Simulation summary

| formula | space group | theory | density [g/cm³] | cohesive energy [eV/atom] | states at Fermi level [per eV per atom] |
|---|---|---|---|---|---|
| BiNi2Y5 | I4/mcm | r2SCAN | 6.39 | 4.50 | 0.85 |